Computed values

Q: What does r2SCAN give for substitutional Al on the Ga site at a mixed-type threading dislocation with b = a + c in GaN in P6_3mc (1/3⟨11-23⟩ dislocation on (1-100), line parallel to [0001], energetically preferred core among those found, defect–defect distance along the line 10.4 Å)?
A: The distance from Al to its nearest atom (in the bulk, charge 0) is 1.89 Å, the Löwdin charge of Al (in the bulk, charge 0) is 1.11 e and the relaxation volume (in the bulk, charge 0) is -2.0 Å³.